Simulation summary

According to DFT (LDA), FeZnO2 (C2/m) (remark: not the ground state) has a magnetic moment per atom of 0.00 μ_B/atom.
According to rev-vdW-DF2, Sn7SiC8 (P3m1) (remark: doubtful) has a D(E) averaged from about 0.4 eV below to about 0.4 eV above EF of 0.192 states/eV per atom.
At the DFT-PBEsol level, ordered Sc0.5Al0.5N (C2/m) (+2% (001) biaxial strain) shows a strain-induced change in total energy of 10.74 meV per atom and a mean in-plane stress σ∥ (positive = tensile) of 8.566 GPa.
According to r2SCAN+D3(BJ), WMoS2Se2 (P-6m2) (+1% (0001) biaxial strain, out-of-plane dimension fixed) (remark: without LO-TO splitting) has a highest phonon wavenumber at q = 0 (without LO–TO splitting) of 457 cm-1.
At the HSE06@PBE level, strontium tin oxide (SrSnO3) (Imma) (P = 2.5 GPa) shows a calculated VBM–CBM gap of 3.55 eV. As measured, SrSnO3 (orthorhombic perovskite, Pnma) at ambient pressure has a band gap of 4.27 eV (indirect).
According to SevenNet-0 (machine-learned potential), Fe2RhNi5 intermetallic (Pmmm) (remark: without LO-TO splitting) has a highest phonon wavenumber at q = 0 (without LO–TO splitting) of 277 cm-1.
According to r2SCAN+rVV10, Ga5AlP5As (Cm) (at 1.5 GPa) (remark: doubtful) has an electron band mass of 0.26 m_e.
At the DFT-PBE level, Ag2CoSn intermetallic (Pm) shows a volume of 17.4 Å³ per atom.